Calculated properties

reaction 1/2 [RhCl(PF3)2]2(g) → Rh(s) + 2 PF3(g) + Cl(g) by RPBE//rev-vdW-DF2 (remark: this method missed its lab check, putting depositions too far uphill) -> reaction energy without zero-point or thermal corrections 3.11 eV, ΔG_rxn (200 °C, each gas at 1 bar) 1.22 eV, ΔG_rxn (300 °C, each gas at 1 bar) 0.86 eV, ΔG_rxn (400 °C, each gas at 1 bar) 0.50 eV
the reaction Ru(EtCp)2(g) + CH3OH(g) → Ru(s) + 2 EtCpH(g) + HCHO(g), EtCpH: 1-ethylcyclopentadiene by optB88-vdW//rev-vdW-DF2 (remark: this method missed its lab check, putting depositions too far uphill) -> reaction energy without zero-point or thermal corrections 1.16 eV, ΔG_rxn (200 °C, each gas at 1 bar) 0.08 eV, ΔG_rxn (300 °C, each gas at 1 bar) -0.12 eV, ΔG_rxn (400 °C, each gas at 1 bar) -0.31 eV
the reaction MoOCl3(g) + 3/2 H2O(g) → Mo(s) + 5/4 O2(g) + 3 HCl(g) by rev-vdW-DF2 (remark: this method missed its lab check, putting depositions too far uphill) -> reaction energy without zero-point or thermal corrections 6.48 eV, ΔG_rxn (200 °C, each gas at 1 bar) 5.32 eV, ΔG_rxn (300 °C, each gas at 1 bar) 5.14 eV, ΔG_rxn (400 °C, each gas at 1 bar) 4.95 eV